1. α-alumina, Li substituting for Al, net magnetization 1 μB (q = -1), 0 μB (q = -2): HSE06 (remark: such values missed their lab check) luminescence band width at 0 K for capture of an electron by the defect with charge -1 0.81 eV
2. reaction CH3C(O)OOH + SiH2(OH)2 → CH3COOH + SiH(OH)3 in aqueous solution, solutes in molecular (undissociated) form, 1 M in pure water, implicit solvation only: ωB97M-V/SMD//B3LYP-D4 (remark: checked against only a few measurements) free-energy change ΔG from reactants to products at 25 °C -452.3 kJ/mol, E_el(products) − E_el(reactants) -460.7 kJ/mol